Calculated properties

1. ordered Ga0.5In1.5O3 in #6, under uniaxial strain of +3% in the [100] direction: HSE06@PBE calculated smallest valence-to-conduction band gap at the same k-point 2.518 eV
2. In3Ga2AlN6 in #156: HSE06@PBE calculated smallest valence-to-conduction band gap at the same k-point 1.195 eV